Simulation summary

When an O atom (bonded to 2 O, and to Ti of the surface) of intact adsorbed O3 on TiN(111) slab capped by a complete layer of NH in place of the next N plane (coverage = 1.08/nm2) is calculated with r2SCAN+rVV10 (remark: an idealized termination; at best metastable, as a reacted form is lower; a bond of the surface opens), the oxygen–oxygen bond length is 1.45 Å, the adsorbate–surface O–Ti bond length is 2.01 Å and the vertical offset Δz from the highest non-H atom of the pre-adsorption surface is 2.8 Å.